Simulation summary

r²SCAN run on CoNi2Ir5 [No. 115] finished: largest site-resolved magnetic moment = 1.91 Bohr magnetons, spontaneous magnetization = 0.00 T, spin polarization ratio at the Fermi energy (absolute value) = 0.00 %, energy advantage of parallel spin alignment over the best alternative arrangement = -12 meV per magnetic atom
r²SCAN run on ThFeB4 [No. 55] finished: largest site-resolved magnetic moment = 2.18 Bohr magnetons, spontaneous magnetization = 0.36 T, spin polarization ratio at the Fermi energy (absolute value) = 57 %, energy advantage of parallel spin alignment over the best alternative arrangement = 24 meV per magnetic atom